Calculated properties

At the HSE06 on r²SCAN geometries level, an O atom (bonded to 1 In, 1 Ga and 1 Zn; 2.89 Å from the defect) at an O vacancy (charge +2; the missing O was bonded to 1 In, 1 Ga and 2 Zn; nearest metals Zn at 2.2 Å, In at 2.5 Å, Ga at 2.7 Å, Zn at 3.0 Å and In at 3.5 Å) in melt-quenched amorphous InGaZnO4 (quench rate 3 K/ps) (remark: such values missed their lab check; a learned potential made the glass; includes a lasting rearrangement of the glass; the sign means little, as η is near 1) shows a ¹⁷O quadrupolar coupling constant C_Q of 5.30 MHz.